First-principles data

compound	symmetry	case	theory	remark	result	measured
IrPt7 intermetallic	Cmmm, #65	neutral Pt monovacancy (site 2 of 3), 32-atom simulation cell, Pt-rich chemical potentials	PET-OMat-S (machine-learned potential)	-	formation enthalpy 0.7 eV	-
L10 IrV	P4/mmm, #123	(110) facet, film thickness 7.7 Å	vdW-DF-cx	doubtful: it includes the strain energy of another functional's geometry	γ_surf 3.7 J m-2	-
SnSi11 (tin silicide)	Cm, #8	As on the Si site (site 3 of 11), substitution level 1/33	PBE	-	unit-cell edge length a 17.08 Å; unit cell dimension b 3.941 Å; length of lattice vector c 7.893 Å; mean dopant-site bond length (CN = 4) 2.533 Å; relative change in volume per atom 0.001 %	-
LaErO3 (lanthanum erbium oxide)	P3m1, #156	-	HSE06	-	net spin moment 0.6 μB per atom	-
L21 NbFe2Al	-	(110) facet, film thickness 4.2 Å	PBE	doubtful	E_vac − E_F 4.4 eV	-
CdHgAsI	R3m, #160	(11-20) facet, film thickness 8.9 Å	LDA	-	γ_surf 0.2 J m-2	-
Cd2SeS	P4/mmm	-	r²SCAN+D4	-	bulk elastic modulus 79 GPa	-
In2Al2As3P	Fmm2, #42	neutral P antisite on the Al site, 40-atom supercell	PBE0	-	calculated widest band gap in the vicinity of the Fermi level 1.654 eV; calculated ε(lowest unoccupied) − ε(highest occupied) 1.654 eV	-
RbLuSe2	R-3m	(11-20) surface, 8.3 Å film	PBE	-	ionisation energy 4.4 eV	-
WSeTe	P63mc	sheet, 1 layer	PBE	-	harmonic average of the effective mass of holes over crystal directions 0.520 mₑ	-
Sn3Ge5 (tin germanide)	R3, #146	Si on the Ge site (next to 4 Ge), substitution level 1/20	PBE+rVV10L	doubtful: it includes the strain energy of another functional's geometry	energy of substitution 0.2 eV	-
WMoS3Se	Pm, #6	sheet, 2L	LDA	doubtful	ionisation energy 5.8 eV	-
WMo	Pmmm	(001) surface, 6.7 Å film	PW91	-	E_vac − E_F 4.8 eV	-
diamond cubic Si	Fd-3m, #227	-	PBE	-	calculated widest band gap in the vicinity of the Fermi level 0.608 eV; calculated ε(lowest unoccupied) − ε(highest occupied) 0.608 eV	band gap 1.14 eV (diamond)
CsRb3 intermetallic	Fm-3m, #225	Ba on the Cs site, substitution level 1/8	PBEsol	-	unit-cell edge length a 11.26 Å; mean dopant-site bond length (CN = 8) 4.772 Å; relative change in volume per atom -1.916 %	-
Li3SbS3	R-3	-	PBEsol	-	unit-cell edge length a 7.034 Å; length of lattice vector c 19.14 Å	-